Simulation summary

We ran PBEsol ΔSCF on r2SCAN+rVV10 geometries on a surface Ru atom (bonded to 9 Ru, and to C of the adsorbate; 1.1 Å below the adsorbate-free surface's top heavy atom) beside reacted CF2 (split into CF (on Ru) and F (on Ru)) on O(2×2)/Ru(0001) surface with hcp-site O at 1/4 ML coverage (coverage 0.99 per nm²) (remark: its lab check passed, but had no case like this; other products may be lower) and found that its Ru 3d5/2 BE (vs. EF, one-point calibration to experiment) is 279.64 eV and its Ru 3d5/2 binding energy shift relative to the substrate peak is -0.36 eV. We ran PBEsol ΔSCF on r2SCAN+rVV10 geometries on a surface Ru atom (bonded to 6 Al and 4 Ru, and to I of the adsorbate; level with the adsorbate-free surface's top heavy atom; one of 6 alike) beside reacted TiI4 (split into I3Ti (on Al and Ru) and I (on Al and Ru)) on clean RuAl(110) (coverage 1.00 per nm²) (remark: its lab check passed, but had no case like this; its calibration, in a metal, may not carry over; other products may be lower) and found that its Ru 3d5/2 BE (vs. EF, one-point calibration to experiment) is 278.58 eV.